Simulation summary

compound; symmetry; functional; orbital moment m_L of the most magnetic atom calculated with PBEsol [μB]
Ir2MnAl; R-3m; PBEsol with spin-orbit coupling in second variation; 0.078